DFT (r2SCAN) gives TmNiGe₂(131) (No. 63) (Ni termination above Ge) a tensile surface stress averaged over directions of 1.8 N/m.
r²SCAN+rVV10 predicts that ZnScInSe₃(011) (No. 63) (Zn termination above 2 Se) has a tensile surface stress averaged over directions of 0.1 N/m.